{"formula": "gas-phase dissociative electron attachment e⁻ + Hf(MeCp)2Me(OMe) → Hf(MeCp)2Me + OCH3⁻", "xc": "B2GP-PLYP-D3(BJ)//ωB97X-D3(BJ)", "remark": "not checked against measurements", "thermochemical threshold Eth(0 K) [eV]": 3.24}
{"formula": "gas-phase dissociative electron attachment e⁻ + Ru(EtCp)Et → Ru(EtCp)⁻ + C2H5", "xc": "PBE0-D3(BJ)//ωB97X-D3(BJ)", "remark": "not checked against measurements; a ground state's spin is unsure", "thermochemical threshold Eth(0 K) [eV]": 2.58}
{"formula": "gas-phase dissociative ionization e⁻ + CH2tBu → CH3C(CH)(CH3)2 + H⁺ + 2 e⁻", "case": "parent molecule: neopentyl radical", "xc": "ωB97M-V//ωB97X-D3(BJ)", "remark": "not checked against measurements; a ground state's spin is unsure", "thermochemical threshold Eth(0 K) [eV]": 18.08}
{"formula": "gas-phase dissociative ionization e⁻ + VMe4 → VMe3⁺ (rearranged) + CH3 + 2 e⁻", "xc": "r²SCAN-D4//ωB97X-D3(BJ)", "remark": "not checked against measurements", "thermochemical threshold Eth(0 K) [eV]": 9.07}
{"formula": "I⁻ formation from gaseous HfI4 by electron-induced ion-pair dissociation, leaving HfI3⁺", "xc": "ωB97M-V//ωB97X-D3(BJ)", "remark": "not checked against measurements", "thermochemical threshold Eth(0 K) [eV]": 8.04}
{"formula": "Cl⁻ production by DEA to gas-phase IrF3Cl with IrF3 as the neutral fragment", "xc": "CCSD(T)//ωB97X-D3(BJ)", "remark": "not checked against measurements", "thermochemical threshold Eth(0 K) [eV]": -0.69}
{"formula": "the gas-phase ion-pair formation e⁻ + RhF → Rh⁺ + F⁻ + e⁻", "xc": "B2GP-PLYP-D3(BJ)//ωB97X-D3(BJ)", "remark": "not checked against measurements; an atom's spin-orbit lowering may be too small", "thermochemical threshold Eth(0 K) [eV]": 7.95}
{"formula": "the gas-phase dissociative electron attachment e⁻ + CF3CHFCHF2 → CHF2CHF⁻ (as loosely held pieces) + CF3", "case": "parent molecule: 1,1,1,2,3,3-hexafluoropropane", "xc": "CCSD(T)//ωB97X-D3(BJ)", "remark": "not checked against measurements", "thermochemical threshold Eth(0 K) [eV]": 2.16}